First-principles data

Within PBE, tetragonal ZrTi₃O₈ in P-4m2 (+1.5% [001] uniaxial strain) is found to have a strain-induced change in total energy of 0.959 meV/atom and a uniaxial stress σ (positive in tension) of 1.708 GPa.
C15 TaV₂ in Fd-3m (ε = +1.5% along [001], all other strain components zero) was studied in PET-MAD-S 1.6 (machine-learned potential), where its strain-induced change in total energy equals 2.926 meV/atom and its uniaxial stress σ (positive in tension) equals 4.198 GPa.
monoclinic Sn₂Ge₃Te₅ in Cm (+2.4% equibiaxial strain in (001), other strain components zero) was studied in PBE, where its strain-induced change in total energy equals 8.356 meV/atom and its average in-plane normal stress (+ tensile, − compressive) equals 1.790 GPa.
zinc-blende SiGe in F-43m ((001) in-plane biaxial strain of -2.25%) was studied in PBE, where its strain-induced change in total energy equals 10.64 meV/atom and its average in-plane normal stress (+ tensile, − compressive) equals -3.541 GPa.
Within PET-OMAD-S (machine-learned potential), 8H-silicon carbide ((0001) in-plane biaxial strain of -1%) is found to have a strain-induced change in total energy of 3.747 meV/atom and an average in-plane normal stress (+ tensile, − compressive) of -5.901 GPa.
Within MEAM (force field), tetragonal MnNi₃ in P4/mmm (-0.8% [001] uniaxial strain) is found to have a strain-induced change in total energy of 0.287 meV/atom and a uniaxial stress σ (positive in tension) of -1.009 GPa.
Within GFN1-xTB (tight binding), In3P2As in Cc (-0.5% uniaxial strain along [001]) is found to have a strain-induced change in total energy of 0.121 meV/atom and a uniaxial stress σ (positive in tension) of -0.297 GPa.
Within PBEsol, alpha-GeTe in R3m (-0.8% biaxial strain in the (10-10) plane) is found to have a strain-induced change in total energy of 1.072 meV/atom and an average in-plane normal stress (+ tensile, − compressive) of -0.709 GPa.
Within PET-OMat-S (machine-learned potential), a sheet of Fe₂AsI (uniaxially strained in-plane by -0.5%, normal to a shortest lattice vector) is found to have a strain-induced change in total energy of 0.081 meV/atom and a uniaxial membrane stress (negative in compression) of -0.160 N/m.
Within LDA, trigonal In₃GaSe₄ in P3m1 (+0.5% [0001] uniaxial strain) is found to have a strain-induced change in total energy of 0.070 meV/atom and a uniaxial stress σ (positive in tension) of 0.160 GPa.
Within PET-OMAD-S (machine-learned potential), Pb2SnGe in P-4m2 (-3% uniaxial strain along [110], other dimensions held) is found to have a strain-induced change in total energy of 4.993 meV/atom and a uniaxial stress σ (positive in tension) of -1.574 GPa.
Within PET-MAD-S 1.6 (machine-learned potential), a sheet of Bi2Se3 (+1% biaxial strain in its plane) is found to have a strain-induced change in total energy of 1.379 meV/atom and a mean in-plane 2D stress (positive = tensile) of 0.717 N/m.